## corundum (Al2O3), silicon atom occupying an aluminum lattice site adjacent to a chlorine atom occupying an oxygen lattice site, charge 0, atom: Cl with 3 Al at 2.12 to 2.21 Å and 5 O at 2.64 to 2.70 Å, part of the defect
HSE06 ΔSCF on r2SCAN geometries results
remark: such values missed their lab check, which had only other elements
Cl 2p XPS chemical shift vs. Cl on the O site (q = +1): -1.20 eV

## monoclinic O2Zr, chlorine atom occupying an oxygen lattice site, charge -1, on the O site with 3 Zr at 2.05 to 2.16 Å, atom: Cl with 4 Zr at 2.44 to 3.18 Å and 9 O at 2.64 to 3.10 Å, part of the defect
r2SCAN ΔSCF results
remark: such values missed their lab check, which had only other elements; less sure, as charge may have moved towards the hole
Cl 2p XPS chemical shift vs. Cl on the O site (q = +1): -0.52 eV
final-state contribution to the Cl 2p core-level shift relative to Cl on the O site in charge state +1: -0.13 eV

## 4H-CSi, chlorine atom occupying a carbon lattice site adjacent to a carbon-on-silicon antisite, 4H polytype, charge +1, on the C site with 4 Si at 1.88 to 1.90 Å and the Si site with 4 C at 1.88 to 1.89 Å, atom: Cl with 3 Si at 2.24 Å and 1 C at 2.65 Å, part of the defect
r2SCAN ΔSCF results
remark: such values missed their lab check, which had only other elements
Cl 2p XPS chemical shift vs. Cl on the C site (q = +3): -1.29 eV
initial-state Cl 2p binding-energy shift with respect to the Cl_C defect with charge +3: -1.41 eV
final-state contribution to the Cl 2p core-level shift relative to Cl on the C site in charge state +3: 0.12 eV